non-SCC DFTB (tight binding) predicts that gamma-N<sub>4</sub>Si<sub>3</sub> in Fd-3m, no. 227 has an energy difference ΔE with respect to the P63/m phase of 727.2 meV per atom.

r2SCAN gives gamma-N<sub>4</sub>Sn<sub>3</sub> (remark: doubtful) an energy difference ΔE with respect to the P63/m phase of -130.6 meV per atom.

PBEsol gives SiP2O7 in P21/c an energy difference ΔE with respect to the P63/m phase of 63.75 meV per atom.

PBE gives Ge3N4 in I-43d (remark: doubtful: it includes the strain energy of another functional's geometry) an energy difference ΔE with respect to the P63/m phase of 57.17 meV per atom.